Relaxed structures from a DFT study of the reaction O-VO(OiPr)2* + H2O → O-V(OH)2(OiPr)2* (addition across a double bond; following O-H* + VO(OiPr)3 → O-VO(OiPr)2* + iPrOH; the grafted V is bonded to one O of the surface) on α-cristobalite SiO2(101) with 4.9 single silanols per nm²

They can include metastable forms and reference structures, such as a clean host or a free molecule. Learned potentials proposed many of the starting structures, and made any amorphous part.

A slab (C6H29O67Si32V), relaxed in r2SCAN+rVV10 with the first 40 atoms held:
135
Lattice="12.8567 0 0 -2.0524 12.6918 0 0 0 27.5" pbc="T T F"
H 7.08 2.814 6
H 3.353 5.987 6
H -0.375 9.16 6
H 8.755 12.333 6
H 1.73 0.184 6.474
H 10.859 3.357 6.474
H 7.132 6.53 6.474
H 3.405 9.703 6.474
O 5.86 1.102 7.332
O 2.133 4.275 7.332
O 11.262 7.448 7.332
O 7.535 10.621 7.332
Si 6.589 2.542 7.355
Si 2.862 5.715 7.355
Si -0.866 8.888 7.355
Si 8.264 12.061 7.355
Si 2.254 0.295 7.843
O 9.267 0.518 7.773
Si 11.383 3.467 7.843
O 5.539 3.691 7.773
Si 7.656 6.64 7.843
O 1.812 6.864 7.773
Si 3.929 9.813 7.843
O 10.941 10.037 7.773
O 0 2.816 7.898
O 9.129 5.989 7.898
O 5.402 9.162 7.898
O 1.675 12.335 7.898
Si 5.232 0.017 8.345
O 2.383 1.84 8.29
Si 1.505 3.19 8.345
O 11.512 5.013 8.29
Si 10.634 6.363 8.345
O 7.785 8.186 8.29
Si 6.907 9.536 8.345
O 4.058 11.358 8.29
O 7.806 2.577 8.414
O 4.078 5.75 8.414
O 0.351 8.923 8.414
O 9.481 12.096 8.414
Si 9.109 1.721 8.85
Si 10.774 11.238 8.847
O 10.408 2.679 8.863
Si 5.377 4.891 8.855
O 6.68 5.846 8.864
Si 1.649 8.064 8.852
O 2.953 9.019 8.865
O -0.774 12.186 8.866
O 5.255 0.645 9.838
O 1.529 3.839 9.817
O 10.676 7.004 9.823
O 6.926 10.159 9.833
O 10.516 10.663 10.333
O 8.947 1.151 10.351
O 5.191 4.311 10.353
O 1.445 7.493 10.35
O 0.146 2.106 11.223
O 9.224 5.317 11.21
O 1.785 11.631 11.208
Si 4.621 0.36 11.296
Si 0.886 3.546 11.26
Si 10.01 6.732 11.26
O 5.515 8.481 11.279
Si 6.293 9.902 11.294
O -0.164 4.72 11.622
O 8.986 7.926 11.61
O 3.6 1.549 11.693
O 5.281 11.104 11.655
Si 11.059 10.824 11.846
Si 9.439 1.36 11.88
Si 5.682 4.502 11.886
Si 1.938 7.661 11.884
O -0.329 10.162 11.941
O 10.91 0.745 12.129
O 7.162 3.895 12.109
O 3.414 7.051 12.081
O 9.559 2.925 12.266
O 5.791 6.061 12.283
O 2.036 9.219 12.312
Si 1.185 10.589 12.292
O -1.642 12.375 12.266
O 5.775 0.332 12.429
Si 12.466 1.083 12.37
O 2.063 3.589 12.361
Si 8.703 4.288 12.354
O 11.167 6.733 12.392
Si 4.949 7.437 12.388
O 7.471 9.916 12.402
O 8.376 0.6 12.82
Si 3.363 2.724 12.788
O 4.658 3.694 12.845
Si -0.375 5.861 12.751
O 0.903 6.848 12.828
Si 8.779 9.043 12.766
O 10.059 10.033 12.842
Si 5.098 12.24 12.799
O 1.254 11.335 13.725
O -0.146 1.775 13.826
O 8.906 4.999 13.813
O 5.059 8.086 13.869
H 0.77 1.765 14.144
O 2.935 2.133 14.234
H 9.807 4.957 14.162
O -0.717 5.159 14.183
H 8.685 7.371 14.241
H 5.939 8.264 14.22
O 8.493 8.315 14.191
H -0.367 4.272 14.324
O 5.047 11.627 14.29
H 4.453 10.902 14.523
H 6.114 1.797 14.692
H 3.5 1.534 14.752
H -0.872 9.052 14.778
H 0.796 8.533 15.121
V 1.689 11.368 15.443
C -0.202 8.655 15.545
C 5.958 2.017 15.749
O 2.875 10.35 15.713
H 5.238 2.833 15.837
H -0.56 7.665 15.834
O 4.264 0.313 15.868
H 6.909 2.353 16.166
O 0.289 10.882 16.36
H 4.171 12.683 16.4
C 5.483 0.789 16.498
H 10.604 10.122 16.63
C -0.178 9.575 16.752
C -1.546 9.755 17.376
H 0.536 9.198 17.495
H 10.95 8.797 17.752
C 5.178 1.06 17.956
H 4.407 1.827 18.048
H -1.505 10.463 18.204
H 4.832 0.154 18.455
H 6.079 1.409 18.464

A slab (C6H31O68Si32V), relaxed in r2SCAN+rVV10 with the first 40 atoms held:
138
Lattice="12.8567 0 0 -2.0524 12.6918 0 0 0 27.5" pbc="T T F"
H 7.08 2.814 6
H 3.353 5.987 6
H -0.375 9.16 6
H 8.755 12.333 6
H 1.73 0.184 6.474
H 10.859 3.357 6.474
H 7.132 6.53 6.474
H 3.405 9.703 6.474
O 5.86 1.102 7.332
O 2.133 4.275 7.332
O 11.262 7.448 7.332
O 7.535 10.621 7.332
Si 6.589 2.542 7.355
Si 2.862 5.715 7.355
Si -0.866 8.888 7.355
Si 8.264 12.061 7.355
Si 2.254 0.295 7.843
O 9.267 0.518 7.773
Si 11.383 3.467 7.843
O 5.539 3.691 7.773
Si 7.656 6.64 7.843
O 1.812 6.864 7.773
Si 3.929 9.813 7.843
O 10.941 10.037 7.773
O 0 2.816 7.898
O 9.129 5.989 7.898
O 5.402 9.162 7.898
O 1.675 12.335 7.898
Si 5.232 0.017 8.345
O 2.383 1.84 8.29
Si 1.505 3.19 8.345
O 11.512 5.013 8.29
Si 10.634 6.363 8.345
O 7.785 8.186 8.29
Si 6.907 9.536 8.345
O 4.058 11.358 8.29
O 7.806 2.577 8.414
O 4.078 5.75 8.414
O 0.351 8.923 8.414
O 9.481 12.096 8.414
Si 1.643 8.065 8.843
Si 10.777 11.239 8.843
Si 9.108 1.721 8.852
O 10.408 2.678 8.862
Si 5.378 4.893 8.861
O 6.681 5.848 8.864
O 2.955 9.01 8.869
O -0.772 12.187 8.867
O 5.275 0.652 9.831
O 1.557 3.83 9.822
O 10.674 7.008 9.823
O 6.924 10.116 9.851
O 1.359 7.487 10.324
O 10.536 10.658 10.328
O 8.951 1.146 10.352
O 5.2 4.354 10.378
O 0.201 2.06 11.196
O 9.283 5.279 11.21
O 1.924 11.556 11.2
Si 4.684 0.324 11.298
Si 0.936 3.499 11.268
Si 10.052 6.701 11.272
Si 6.35 9.876 11.34
O 5.579 8.452 11.404
O -0.129 4.652 11.649
O 3.612 1.464 11.706
O 9.018 7.87 11.677
O 5.344 11.076 11.704
Si 1.934 7.594 11.825
Si -1.714 10.808 11.817
Si 9.477 1.333 11.874
Si 5.695 4.49 11.918
O 3.414 6.961 11.853
O -0.242 10.15 11.861
O 10.956 0.719 12.079
O 7.19 3.913 12.098
Si 12.509 1.049 12.345
O 9.581 2.895 12.279
O 2.09 9.132 12.315
Si 1.272 10.531 12.27
O -1.577 12.352 12.261
O 5.854 0.362 12.408
O 2.106 3.515 12.379
Si 8.737 4.266 12.358
O 5.753 6.031 12.421
O 11.232 6.701 12.378
Si 4.874 7.384 12.397
O 7.571 9.917 12.404
O 8.453 0.553 12.837
Si 3.405 2.643 12.802
O 4.7 3.612 12.843
Si -0.336 5.807 12.762
O 0.962 6.772 12.824
Si 8.875 9.042 12.782
O 10.168 10.008 12.828
Si 5.135 12.231 12.83
O 1.323 11.264 13.701
O -0.129 1.747 13.802
O 8.93 4.983 13.814
O 4.775 7.984 13.913
H 4.02 8.548 14.131
H 0.769 1.694 14.16
H 9.829 4.959 14.168
O -0.693 5.127 14.199
O 3.01 2.046 14.257
H -0.365 4.232 14.344
H 8.59 7.451 14.327
O 8.684 8.409 14.271
O 4.878 11.629 14.29
H -0.864 8.976 14.55
H 3.574 1.414 14.73
H 5.513 11.004 14.721
H 6.166 1.598 14.927
H 5.87 9.002 15.134
H 0.654 8.299 15.192
H 7.265 9.564 15.272
C -0.379 8.552 15.433
V 1.727 11.125 15.43
O 6.347 9.761 15.503
H -0.898 7.628 15.694
O 2.761 9.944 15.661
O 4.353 0.012 15.97
C 5.999 1.749 15.995
H 5.258 2.539 16.13
H 10.486 10.339 16.087
O 0.231 10.753 16.248
H 6.939 2.079 16.44
H 4.251 12.383 16.522
C -0.446 9.532 16.59
C 5.542 0.463 16.654
C 10.987 9.904 16.954
H 10.434 9.013 17.257
H 0.075 9.116 17.461
H 10.97 10.624 17.771
C 5.203 0.635 18.121
H 4.414 1.38 18.245
H 2.814 12.385 18.553
H 6.086 0.969 18.67

A slab (C6H31O68Si32V), relaxed in r2SCAN+rVV10 with the first 40 atoms held:
138
Lattice="12.8567 0 0 -2.0524 12.6918 0 0 0 27.5" pbc="T T F"
H 7.08 2.814 6
H 3.353 5.987 6
H -0.375 9.16 6
H 8.755 12.333 6
H 1.73 0.184 6.474
H 10.859 3.357 6.474
H 7.132 6.53 6.474
H 3.405 9.703 6.474
O 5.86 1.102 7.332
O 2.133 4.275 7.332
O 11.262 7.448 7.332
O 7.535 10.621 7.332
Si 6.589 2.542 7.355
Si 2.862 5.715 7.355
Si -0.866 8.888 7.355
Si 8.264 12.061 7.355
Si 2.254 0.295 7.843
O 9.267 0.518 7.773
Si 11.383 3.467 7.843
O 5.539 3.691 7.773
Si 7.656 6.64 7.843
O 1.812 6.864 7.773
Si 3.929 9.813 7.843
O 10.941 10.037 7.773
O 0 2.816 7.898
O 9.129 5.989 7.898
O 5.402 9.162 7.898
O 1.675 12.335 7.898
Si 5.232 0.017 8.345
O 2.383 1.84 8.29
Si 1.505 3.19 8.345
O 11.512 5.013 8.29
Si 10.634 6.363 8.345
O 7.785 8.186 8.29
Si 6.907 9.536 8.345
O 4.058 11.358 8.29
O 7.806 2.577 8.414
O 4.078 5.75 8.414
O 0.351 8.923 8.414
O 9.481 12.096 8.414
Si 9.11 1.722 8.848
Si 10.776 11.239 8.847
O 10.408 2.681 8.861
Si 5.377 4.889 8.85
O 6.677 5.848 8.864
Si 1.651 8.064 8.854
O 2.953 9.02 8.865
O -0.772 12.187 8.867
O 5.236 0.629 9.845
O 1.532 3.857 9.806
O 10.684 7.013 9.818
O 6.895 10.169 9.833
O 8.956 1.148 10.347
O 5.196 4.275 10.335
O 10.527 10.674 10.34
O 1.468 7.486 10.354
O 0.178 2.111 11.213
Si 0.892 3.566 11.249
O 9.206 5.346 11.193
Si 10.008 6.75 11.25
Si 4.632 0.391 11.326
O 5.477 8.538 11.318
Si 6.272 9.954 11.307
O 1.803 11.656 11.32
O -0.176 4.726 11.602
O 8.991 7.953 11.587
O 3.602 1.584 11.698
O 5.285 11.161 11.703
Si 9.46 1.384 11.868
Si 5.702 4.491 11.858
Si 1.94 7.655 11.894
Si 11.071 10.835 11.853
O -0.321 10.171 11.961
O 10.931 0.763 12.115
O 7.178 3.886 12.099
O 3.419 7.05 12.132
O 9.6 2.957 12.222
O 5.823 6.068 12.178
O 2.076 3.642 12.339
Si 8.716 4.299 12.335
O 2.041 9.21 12.322
O -1.633 12.384 12.287
O 5.804 0.421 12.435
Si 12.485 1.101 12.364
O 11.159 6.74 12.388
Si 4.968 7.418 12.369
O 7.474 9.949 12.39
Si 1.189 10.58 12.359
Si -0.387 5.858 12.741
Si 8.77 9.063 12.744
O 8.402 0.659 12.828
Si 3.366 2.77 12.782
O 4.67 3.731 12.844
O 0.895 6.842 12.827
O 10.059 10.041 12.841
Si 5.108 12.311 12.848
O -0.136 1.824 13.808
O 8.923 5.001 13.797
O 1.245 11.224 13.837
O 5.176 7.955 13.898
H 9.824 4.95 14.146
H 0.766 1.773 14.162
O 2.914 2.205 14.228
O -0.737 5.139 14.162
H 8.731 7.407 14.248
H 6.09 8.109 14.178
O 8.434 8.321 14.156
H -0.391 4.248 14.29
O 5.052 11.766 14.344
H 4.539 11.001 14.702
H 3.47 1.643 14.8
H 9.588 11.708 14.801
H 6.036 1.656 15.016
H 4.144 8.955 15.029
H 10.966 9.592 15.251
V 0.917 11.648 15.526
O 3.942 9.74 15.564
O -0.775 11.983 15.739
C 9.696 11.993 15.849
O 3.93 0.387 15.922
H 11.765 0.388 15.914
H 3.021 9.684 15.851
C 5.871 1.765 16.088
H 5.278 2.664 16.271
C 11.004 9.879 16.304
C 10.959 11.389 16.43
H 8.829 11.618 16.395
O 1.368 10.455 16.474
H 3.729 12.346 16.453
H 6.844 1.886 16.565
C 5.176 0.542 16.651
H 10.133 9.447 16.8
H -0.952 9.469 16.759
H -1.791 11.683 17.48
C 4.858 0.649 18.126
H 4.227 1.519 18.318
H 2.292 12.444 18.475
H 5.782 0.758 18.696

A slab (C6H31O68Si32V), relaxed in r2SCAN+rVV10 with the first 40 atoms held:
138
Lattice="12.8567 0 0 -2.0524 12.6918 0 0 0 27.5" pbc="T T F"
H 7.08 2.814 6
H 3.353 5.987 6
H -0.375 9.16 6
H 8.755 12.333 6
H 1.73 0.184 6.474
H 10.859 3.357 6.474
H 7.132 6.53 6.474
H 3.405 9.703 6.474
O 5.86 1.102 7.332
O 2.133 4.275 7.332
O 11.262 7.448 7.332
O 7.535 10.621 7.332
Si 6.589 2.542 7.355
Si 2.862 5.715 7.355
Si -0.866 8.888 7.355
Si 8.264 12.061 7.355
Si 2.254 0.295 7.843
O 9.267 0.518 7.773
Si 11.383 3.467 7.843
O 5.539 3.691 7.773
Si 7.656 6.64 7.843
O 1.812 6.864 7.773
Si 3.929 9.813 7.843
O 10.941 10.037 7.773
O 0 2.816 7.898
O 9.129 5.989 7.898
O 5.402 9.162 7.898
O 1.675 12.335 7.898
Si 5.232 0.017 8.345
O 2.383 1.84 8.29
Si 1.505 3.19 8.345
O 11.512 5.013 8.29
Si 10.634 6.363 8.345
O 7.785 8.186 8.29
Si 6.907 9.536 8.345
O 4.058 11.358 8.29
O 7.806 2.577 8.414
O 4.078 5.75 8.414
O 0.351 8.923 8.414
O 9.481 12.096 8.414
Si 9.105 1.722 8.845
Si 5.381 4.892 8.844
Si 10.774 11.239 8.846
O 10.41 2.673 8.863
O 6.678 5.853 8.862
Si 1.65 8.065 8.854
O 2.952 9.02 8.865
O -0.772 12.184 8.869
O 1.558 3.813 9.831
O 10.706 7.024 9.81
O 6.92 10.174 9.829
O 5.221 0.589 9.863
O 8.894 1.159 10.337
O 5.22 4.286 10.328
O 10.512 10.669 10.336
O 1.459 7.493 10.356
O 9.295 5.285 11.155
Si 10.049 6.712 11.24
O 0.22 2.069 11.255
Si 0.951 3.515 11.293
O 5.46 8.553 11.276
Si 6.285 9.949 11.294
Si 4.662 0.389 11.37
O 1.798 11.673 11.448
O -0.12 4.679 11.639
O 8.989 7.876 11.587
O 3.662 1.606 11.737
O 5.32 11.167 11.69
Si 9.469 1.352 11.837
Si 5.756 4.531 11.835
Si 11.056 10.788 11.848
O 10.934 0.687 11.944
Si 1.953 7.64 11.89
O -0.327 10.138 11.924
O 7.226 3.907 12.062
O 5.884 6.112 12.143
O 3.436 7.035 12.088
O 9.636 2.913 12.231
Si 12.453 1.044 12.346
Si 8.773 4.272 12.313
Si 4.978 7.429 12.334
O 2.044 9.194 12.345
O -1.654 12.324 12.341
O 5.858 0.413 12.45
O 2.111 3.574 12.412
O 11.205 6.716 12.371
O 7.479 9.888 12.386
Si 1.158 10.546 12.404
Si 8.77 8.992 12.734
O 8.461 0.624 12.845
Si 3.472 2.791 12.837
O 4.717 3.818 12.828
Si -0.351 5.83 12.752
O 0.929 6.817 12.835
O 10.062 9.965 12.83
Si 5.154 12.296 12.859
O 12.559 1.752 13.806
O 8.977 5.008 13.76
O 5.138 7.984 13.863
O 1.134 11.054 13.95
H 9.874 4.952 14.122
O 8.448 8.244 14.149
O -0.723 5.136 14.179
H 8.663 7.302 14.187
H 6.038 8.156 14.171
H -0.372 4.25 14.329
O 5.121 11.696 14.336
O 3.391 2.259 14.353
H 0.261 1.284 14.451
H 2.692 1.639 14.612
H 4.471 11.019 14.649
H 9.642 11.729 14.728
H 3.913 9.04 14.783
H 2.651 9.937 14.834
O 1.606 0.342 15.199
O 3.517 9.803 15.237
V 0.169 11.556 15.381
H 10.033 9.415 15.553
H 5.033 0.638 15.663
O -1.086 10.42 15.696
C 9.589 11.499 15.792
H 8.541 11.319 16.041
C 10.403 10.269 16.124
H 9.935 12.365 16.361
C 5.225 0.352 16.697
O 1.234 11.619 16.742
H 3.846 12.188 16.709
H 5.717 1.193 17.19
C 3.939 0.024 17.423
H 3.249 0.875 17.376
C 10.415 9.939 17.603
H 11.039 9.068 17.801
H 9.399 9.724 17.935
H 10.797 10.785 18.179
H 2.762 11.414 18.888
C 2.102 12.282 18.857
H 1.157 12.024 19.335
H 4.618 0.402 19.419

A slab (C6H31O68Si32V), relaxed in r2SCAN+rVV10 with the first 40 atoms held:
138
Lattice="12.8567 0 0 -2.0524 12.6918 0 0 0 27.5" pbc="T T F"
H 7.08 2.814 6
H 3.353 5.987 6
H -0.375 9.16 6
H 8.755 12.333 6
H 1.73 0.184 6.474
H 10.859 3.357 6.474
H 7.132 6.53 6.474
H 3.405 9.703 6.474
O 5.86 1.102 7.332
O 2.133 4.275 7.332
O 11.262 7.448 7.332
O 7.535 10.621 7.332
Si 6.589 2.542 7.355
Si 2.862 5.715 7.355
Si -0.866 8.888 7.355
Si 8.264 12.061 7.355
Si 2.254 0.294 7.843
O 9.266 0.518 7.774
Si 11.383 3.467 7.843
O 5.539 3.691 7.774
Si 7.656 6.64 7.843
O 1.812 6.864 7.774
Si 3.929 9.813 7.843
O 10.942 10.037 7.774
O 0 2.816 7.898
O 9.129 5.989 7.898
O 5.402 9.162 7.898
O 1.675 12.335 7.898
Si 5.232 0.017 8.345
O 2.383 1.84 8.29
Si 1.505 3.19 8.345
O 11.512 5.013 8.29
Si 10.634 6.363 8.345
O 7.785 8.186 8.29
Si 6.907 9.536 8.345
O 4.058 11.358 8.29
O 7.806 2.577 8.414
O 4.078 5.75 8.414
O 0.351 8.923 8.414
O 9.48 12.096 8.414
Si 9.107 1.72 8.848
Si 5.379 4.891 8.848
Si 10.773 11.238 8.845
O 10.408 2.677 8.863
O 6.678 5.85 8.864
Si 1.65 8.066 8.855
O 2.953 9.02 8.865
O -0.774 12.186 8.868
O 5.25 0.636 9.841
O 1.532 3.816 9.828
O 10.686 7.014 9.818
O 6.907 10.172 9.83
O 8.929 1.144 10.342
O 5.208 4.289 10.337
O 10.506 10.655 10.326
O 1.469 7.505 10.362
O 9.266 5.301 11.19
Si 4.638 0.384 11.316
O 0.162 2.109 11.287
Si 0.914 3.542 11.289
Si 10.027 6.726 11.255
O 5.503 8.525 11.305
Si 6.29 9.943 11.302
O 1.808 11.65 11.283
O -0.131 4.728 11.634
O 8.98 7.9 11.607
O 3.617 1.581 11.694
O 5.292 11.14 11.697
Si 11.072 10.793 11.829
Si 9.459 1.346 11.859
Si 5.73 4.499 11.854
Si 1.954 7.674 11.899
O -0.312 10.138 11.892
O 10.923 0.695 12.053
O 7.207 3.89 12.078
O 3.432 7.063 12.119
O 9.614 2.911 12.236
O 5.84 6.073 12.2
Si 8.751 4.268 12.333
O 2.052 9.228 12.344
Si 1.176 10.586 12.324
O -1.628 12.338 12.277
O 5.802 0.394 12.434
Si 12.466 1.041 12.378
O 2.097 3.603 12.384
O 11.183 6.736 12.388
Si 4.98 7.424 12.369
O 7.494 9.935 12.383
Si 8.777 9.032 12.746
O 8.408 0.623 12.834
Si 3.413 2.756 12.799
O 4.705 3.732 12.833
Si -0.357 5.87 12.757
O 0.919 6.861 12.841
O 10.085 9.985 12.826
Si 5.106 12.286 12.843
O 8.953 4.97 13.795
O 1.153 11.283 13.781
O -0.198 1.676 13.863
O 5.156 7.99 13.893
H 9.852 4.92 14.148
O -0.711 5.175 14.189
H 6.062 8.152 14.191
O 8.43 8.318 14.17
O 3.082 2.179 14.267
H 8.733 7.41 14.282
O 5.039 11.718 14.336
H 0.485 1.262 14.413
H -0.265 4.346 14.392
H 4.415 11.028 14.652
H 3.742 1.709 14.802
H 3.99 8.973 14.95
H 9.566 12.079 15.061
H 10.362 10.527 15.379
V 0.884 11.83 15.442
H 6.517 1.415 15.465
O 3.67 9.737 15.459
H 2.738 9.591 15.655
O -0.723 12.514 15.657
C 9.984 11.438 15.84
O 4.171 0.32 15.878
O 1.015 10.601 16.432
H 12.2 1.413 16.518
C 6.138 1.513 16.481
H 9.181 11.169 16.528
H 5.582 2.448 16.574
C -1.776 12.164 16.591
H 3.754 12.092 16.709
C 5.254 0.336 16.836
H 6.992 1.549 17.159
C 12.661 0.751 17.253
H -1.33 11.496 17.336
H 0.636 1.272 17.729
H 11.917 0.514 18.016
C 4.67 0.422 18.231
H 4.1 1.346 18.348
H 1.964 12.263 18.429
H 5.472 0.413 18.971

A slab (C6H31O68Si32V), relaxed in r2SCAN+rVV10 with the first 40 atoms held:
138
Lattice="12.8567 0 0 -2.0524 12.6918 0 0 0 27.5" pbc="T T F"
H 7.08 2.814 6
H 3.353 5.987 6
H -0.375 9.16 6
H 8.755 12.333 6
H 1.73 0.184 6.474
H 10.859 3.357 6.474
H 7.132 6.53 6.474
H 3.405 9.703 6.474
O 5.86 1.102 7.332
O 2.133 4.275 7.332
O 11.262 7.448 7.332
O 7.535 10.621 7.332
Si 6.589 2.542 7.355
Si 2.862 5.715 7.355
Si -0.866 8.888 7.355
Si 8.264 12.061 7.355
Si 2.254 0.294 7.843
O 9.266 0.518 7.774
Si 11.383 3.467 7.843
O 5.539 3.691 7.774
Si 7.656 6.64 7.843
O 1.812 6.864 7.774
Si 3.929 9.813 7.843
O 10.942 10.037 7.774
O 0 2.816 7.898
O 9.129 5.989 7.898
O 5.402 9.162 7.898
O 1.675 12.335 7.898
Si 5.232 0.017 8.345
O 2.383 1.84 8.29
Si 1.505 3.19 8.345
O 11.512 5.013 8.29
Si 10.634 6.363 8.345
O 7.785 8.186 8.29
Si 6.907 9.536 8.345
O 4.058 11.358 8.29
O 7.806 2.577 8.414
O 4.078 5.75 8.414
O 0.351 8.923 8.414
O 9.48 12.096 8.414
Si 9.101 1.719 8.844
O 10.41 2.668 8.867
Si 5.382 4.893 8.85
O 6.681 5.85 8.864
Si 1.65 8.065 8.853
O 2.953 9.02 8.864
Si 10.774 11.237 8.85
O -0.775 12.189 8.866
O 5.263 0.656 9.834
O 1.507 3.783 9.848
O 10.692 7.013 9.818
O 6.949 10.174 9.825
O 8.848 1.14 10.325
O 10.54 10.652 10.336
O 5.223 4.314 10.352
O 1.466 7.492 10.353
O 9.358 5.253 11.209
O 5.562 8.454 11.227
O 1.802 11.646 11.204
Si 4.657 0.361 11.299
Si 0.936 3.547 11.338
Si 10.067 6.707 11.266
Si 6.325 9.881 11.279
O 0.198 2.116 11.435
O 8.991 7.852 11.631
O 3.651 1.549 11.736
O -0.082 4.743 11.712
O 5.289 11.055 11.658
Si 9.446 1.282 11.819
O 10.904 0.601 11.859
Si 5.777 4.508 11.863
Si 1.993 7.677 11.874
O -0.294 10.158 11.946
Si 11.082 10.8 11.852
O 7.255 3.897 12.061
O 3.467 7.053 12.059
O 9.62 2.834 12.241
Si 8.808 4.222 12.338
O 5.864 6.065 12.272
O 2.101 9.24 12.281
Si 1.219 10.591 12.284
O -1.649 12.34 12.309
O 5.825 0.321 12.416
Si 12.373 1.003 12.407
O 2.166 3.621 12.392
O 11.229 6.761 12.388
Si 5.005 7.43 12.357
O 7.501 9.883 12.387
O 8.426 0.532 12.819
Si 3.469 2.756 12.795
O 4.776 3.7 12.84
Si -0.313 5.916 12.808
Si 8.799 8.998 12.76
O 10.093 9.966 12.829
Si 5.127 12.199 12.793
O 0.972 6.898 12.854
O 1.308 11.326 13.724
O 9.013 4.907 13.807
O 5.132 8.108 13.828
O 12.204 1.508 13.921
H 9.915 4.871 14.154
H 6.022 8.224 14.182
O 8.483 8.298 14.197
O 3.128 2.231 14.297
O -0.669 5.308 14.267
H 8.742 7.373 14.285
O 5.035 11.578 14.282
H -0.055 2.123 14.381
H 4.544 10.763 14.442
H 6.281 1.765 14.694
H -0.054 4.663 14.665
H 3.671 1.573 14.778
H -1.141 9.273 14.908
H 1.782 2.966 15.047
H 0.52 8.656 15.068
O 0.893 3.285 15.33
V 1.713 11.406 15.444
C -0.418 8.832 15.598
O 4.365 0.343 15.834
C 6.141 1.967 15.756
O 2.819 10.33 15.794
H 5.467 2.819 15.865
H -0.8 7.862 15.921
H 7.111 2.24 16.176
H 0.82 3.084 16.266
O 0.273 11.023 16.354
H 4.252 12.61 16.364
C 5.603 0.748 16.477
C -0.21 9.739 16.797
H 10.602 10.391 16.916
H 0.564 9.321 17.452
C -1.487 9.983 17.575
C 5.308 1.002 17.941
H 11.006 9.041 17.989
H 4.585 1.813 18.051
H 4.905 0.107 18.416
H -1.314 10.681 18.394
H 6.225 1.284 18.461

A slab (C6H31O68Si32V), relaxed in r2SCAN+rVV10 with the first 40 atoms held:
138
Lattice="12.8567 0 0 -2.0524 12.6918 0 0 0 27.5" pbc="T T F"
H 7.08 2.814 6
H 3.353 5.987 6
H -0.375 9.16 6
H 8.755 12.333 6
H 1.73 0.184 6.474
H 10.859 3.357 6.474
H 7.132 6.53 6.474
H 3.405 9.703 6.474
O 5.86 1.102 7.332
O 2.133 4.275 7.332
O 11.262 7.448 7.332
O 7.535 10.621 7.332
Si 6.589 2.542 7.355
Si 2.862 5.715 7.355
Si -0.866 8.888 7.355
Si 8.264 12.061 7.355
Si 2.254 0.295 7.843
O 9.267 0.518 7.773
Si 11.383 3.467 7.843
O 5.539 3.691 7.773
Si 7.656 6.64 7.843
O 1.812 6.864 7.773
Si 3.929 9.813 7.843
O 10.941 10.037 7.773
O 0 2.816 7.898
O 9.129 5.989 7.898
O 5.402 9.162 7.898
O 1.675 12.335 7.898
Si 5.232 0.017 8.345
O 2.383 1.84 8.29
Si 1.505 3.19 8.345
O 11.512 5.013 8.29
Si 10.634 6.363 8.345
O 7.785 8.186 8.29
Si 6.907 9.536 8.345
O 4.058 11.358 8.29
O 7.806 2.577 8.414
O 4.078 5.75 8.414
O 0.351 8.923 8.414
O 9.481 12.096 8.414
Si 9.11 1.721 8.848
Si 1.65 8.066 8.845
Si 10.776 11.24 8.843
O 10.407 2.681 8.86
Si 5.377 4.89 8.855
O 6.678 5.847 8.864
O 2.952 9.021 8.867
O -0.772 12.187 8.866
O 5.271 0.636 9.838
O 1.542 3.853 9.811
O 10.647 7.005 9.827
O 6.908 10.148 9.838
O 8.967 1.129 10.341
O 5.18 4.304 10.348
O 1.448 7.485 10.341
O 10.538 10.665 10.332
O 0.155 2.141 11.216
Si 4.657 0.39 11.309
Si 0.901 3.576 11.258
O 9.196 5.382 11.283
Si 10.005 6.781 11.29
Si 6.3 9.935 11.316
O 1.813 11.663 11.279
O 5.499 8.527 11.368
O -0.142 4.753 11.618
O 3.626 1.583 11.657
O 9.019 8.002 11.657
O 5.301 11.155 11.664
Si 11.098 10.858 11.832
Si 9.478 1.385 11.858
Si 5.697 4.49 11.873
Si 1.956 7.642 11.864
O -0.296 10.183 11.946
O 10.943 0.755 12.12
O 7.166 3.853 12.064
O 3.431 7.039 12.075
O 9.604 2.959 12.182
O 5.824 6.055 12.25
O -1.583 12.414 12.226
O 2.074 9.214 12.286
Si 1.211 10.595 12.327
O 5.815 0.391 12.433
Si 12.496 1.105 12.358
O 2.076 3.608 12.364
Si 8.693 4.281 12.365
O 11.194 6.769 12.389
Si 4.97 7.409 12.42
O 7.496 9.974 12.398
O 8.417 0.66 12.824
Si 3.375 2.734 12.772
O 4.662 3.715 12.85
Si -0.364 5.883 12.757
O 0.922 6.868 12.833
Si 8.814 9.135 12.801
Si 5.141 12.301 12.809
O 10.101 10.115 12.858
O -0.108 1.773 13.823
O 1.335 11.186 13.826
O 8.799 4.866 13.872
O 5.201 7.907 13.945
H 2.856 9.539 13.93
H 0.816 1.782 14.12
O 2.957 2.08 14.197
H 9.677 5.075 14.211
O -0.689 5.187 14.19
H -0.385 4.283 14.322
O 8.666 8.509 14.286
O 5.104 11.676 14.293
H 4.583 8.516 14.378
H 7.827 8.087 14.492
H 4.493 10.93 14.453
H 3.495 1.366 14.592
H 0.083 8.63 14.71
H -0.907 10.906 14.722
O 3.188 9.799 14.805
H 6.542 1.653 14.911
H 11.195 8.527 14.994
H 5.251 2.787 15.363
C -0.716 8.873 15.413
O 4.442 0.178 15.545
V 2.019 11.136 15.521
C 5.957 2.047 15.741
C -0.788 10.363 15.666
H 10.01 10.467 16.2
O 0.471 10.812 16.215
H -0.532 8.338 16.347
H 6.642 2.551 16.426
C 5.25 0.934 16.487
C 10.971 10.757 16.629
H -1.888 11.834 16.798
H 5.982 0.227 16.886
H 3.764 10.215 16.935
O 2.994 10.792 16.976
H 3.576 2.096 17.178
C 4.339 1.433 17.589
H 11.096 10.246 17.584
H 3.853 0.6 18.096
H 4.921 1.994 18.323
